crystal	case	functional	remark	core-level Cl 2p3/2 binding-energy shift (relative to Cl bonded to Hf in gaseous HfCl4) [eV]
hydroxylated α-Al2O3(0001), with 15.3 bridging OH per nm²	Cl atom (in Cl2Hf; bonded to Hf) of the adsorbed product of the step O-H* + O-HfCl3* → (O)2HfCl2* + HCl (earlier: HfCl4 binds at O-H and loses Cl as HCl), coverage 0.73 per nm²	HSE06 ΔSCF on r2SCAN+rVV10 geometries	not checked against measurements; the product may have lower forms	-3.79